Simulation summary

Crystal & Symmetry & Theory & Remark & Formation energy [eV atom⁻¹] \\
\hline
La$_{2}$Pt$_{2}$Mg & Immm, #71 & r2SCAN meta-GGA & - & -0.99 \\
Hg$_{8}$SeTe$_{7}$ & P3m1, #156 & DFT (PBEsol) & - & -0.14 \\
HfP$_{2}$ (hafnium diphosphide) & P6/mmm, #191 & DFT-LDA & - & -0.31 \\
WRuIr2 & Cmcm & BLYP & doubtful: it includes the strain energy of another functional's geometry & -0.25 \\
Pt$_{4}$Ag$_{3}$ & I4/mmm, #139 & r²SCAN+SOC & doubtful: it includes the strain energy of another functional's geometry & 0.00 \\
AlTe & Fm-3m & rev-vdW-DF2 & - & -0.26 \\
MgYAuGa & F$\bar{4}$3m, #216 & WC & - & -0.68 \\
PdAuAg & I4mm & DFT (PBEsol) & - & -0.08 \\
ScTi$_{2}$Zn$_{6}$ & P6/mmm, #191 & DFT (PBEsol) & - & -0.25 \\
BaPbMo$_{2}$O$_{8}$ & I$\bar{4}$, #82 & vdW-DF-C09 & - & -2.48 \\
Y$_{4}$Si$_{3}$GeO$_{14}$ & Pm, #6 & MACE-MPA-0 (machine-learned potential) & - & -3.22 \\
RbCaSbI$_{6}$ & P312, #149 & r²SCAN+D3(BJ) & doubtful: it includes the strain energy of another functional's geometry & -1.41 \\
Pd$_{6}$CuNiZn$_{4}$ & I4/mmm, #139 & HSE06 hybrid DFT & doubtful: a missing or small moment may come from starting with too little spin, or none & -0.53 \\
CaMnAs & P4/nmm, #129 & r²SCAN+D3(BJ) & doubtful & -0.87 \\
TaNbVN3 & P-6 & BEEF-vdW & - & -1.00 \\
Fr$_{2}$MnI$_{6}$ & Fm$\bar{3}$m, #225 & r2SCAN meta-GGA & - & -1.22 \\
NbSn2PtSe8 & P2/m & HSE06+D3(BJ) & - & -0.48 \\
Sc$_{3}$GaAl$_{2}$N$_{6}$ & P$\bar{3}$m1, #164 & r2SCAN meta-GGA & - & -1.54 \\
TlCaRhI$_{6}$ & P312, #149 & r²SCAN+D3(BJ)-ATM+SOC & - & -1.08 \\
MgAu$_{2}$SiSe$_{4}$ & I$\bar{4}$2m, #121 & BEEF-vdW & - & -0.36 \\
Pd$_{4}$AgGaP & P4/mmm, #123 & PET-OMat-S (machine-learned potential) & - & -0.45 \\
Al$_{2}$Tl$_{2}$SSe$_{3}$ & P3m1, #156 & DFT (PBEsol) & - & -0.71 \\
BaZrIr & P4/nmm, #129 & DFT (PBEsol) & - & -0.46 \\
Sc$_{2}$Pd$_{2}$CuAu & Amm2, #38 & DFT (PBEsol) & - & -0.70 \\